Simulation summary

hexagonal Sc2CrCo3 (space group P63/mmc); rev-vdW-DF2; calculated bandgap energy: 0.00 eV
triclinic RuIr2O7 (space group P-1); r²SCAN+rVV10; calculated bandgap energy: 0.00 eV
MgBeS2 (space group P3m1); r²SCANh; calculated bandgap energy: 3.97 eV
orthorhombic Ba3MgMn6Cu2As6Te2 (space group Imm2); hybrid DFT (HSE06); calculated bandgap energy: 0.35 eV
monoclinic CaMnZnP2 (space group P21/c); DFT (r2SCAN); calculated bandgap energy: 0.99 eV
orthorhombic Cu2Mn3Te4 (space group Pbcn); DFT (r2SCAN); calculated bandgap energy: 1.07 eV
CoNi6Ga (space group R-3m); DFT (r2SCAN); calculated bandgap energy: 0.00 eV
monoclinic Li2RuNbO6 (space group P2/c); hybrid DFT (HSE06); calculated bandgap energy: 2.49 eV
rhombohedral boron oxide (space group R-3c); GW (G0W0 from r²SCAN); calculated bandgap energy: 8.67 eV; vs expt.: B2O3 (amorphous): optical gap = 7.2 eV
monoclinic GaMoSbSe5 (space group C2); r²SCAN+rVV10; calculated bandgap energy: 0.20 eV
triclinic La2GdScRuI5 (space group P1); hybrid DFT (HSE06); calculated bandgap energy: 0.37 eV
MgBeTe2 (space group P3m1); hybrid DFT (HSE06); calculated bandgap energy: 1.73 eV
C16H2O6N16Se18S2 (space group P-1); HSE06+D3; calculated bandgap energy: 1.53 eV
Eu(SH)Br (space group P63mc); hybrid DFT (HSE06); calculated bandgap energy: 2.81 eV
Sc3In3(NO3)2F16 (space group P-1), start: r²SCAN; GW (G0W0 from r²SCAN); calculated bandgap energy: 7.99 eV
tetragonal MgZnPt2S4 (space group P-4m2); r²SCAN+rVV10; calculated bandgap energy: 0.77 eV
cubic Li3In3Sn5 (space group P-43m); HSEsol; calculated bandgap energy: 0.00 eV
tetragonal BeGeAs2 (space group I-42d); hybrid DFT (HSE06); calculated bandgap energy: 1.28 eV
monoclinic LiPt2Al (space group P21); DFT (r2SCAN); calculated bandgap energy: 0.00 eV
monoclinic Al2O2(CO3) (space group C2/c); r²SCAN+rVV10; calculated bandgap energy: 5.39 eV
monoclinic Ru3As2 (space group P2/m); r²SCAN+rVV10; calculated bandgap energy: 0.00 eV
orthorhombic KNa2LiGe2Si2 (space group Pnma); DFT (r2SCAN); calculated bandgap energy: 1.34 eV
monoclinic Sn2SiO4 (space group C2); r²SCAN+rVV10; calculated bandgap energy: 1.95 eV
La2MgCo4 (space group Cmmm); DFT (r2SCAN); calculated bandgap energy: 0.00 eV